{"formula": "amorphous InGaZnO4", "case": "Ga atom (bonded to 5 O and 1 H; to 5 O without the defect; 1.83 Å from the defect) at interstitial H (charge -1; as H on metal; nearest metals Zn at 1.6 Å, Ga at 1.8 Å, Ga at 2.7 Å, In at 3.1 Å and Ga at 3.3 Å)", "xc": "DFT (r2SCAN)", "remark": "not checked against measurements; a learned potential made the glass; usually not the lowest form at this charge; without the cell's charged background, about 0.2 eV higher per unit of positive charge; with the core hole its sign may differ", "initial-state Ga 1s core-level shift (CLS) from the mean Ga binding energy in the defect-free film [eV]": 0.15, "ΔEB(Ga 1s, initial state) with respect to the same site in the defect-free cell [eV]": -0.32}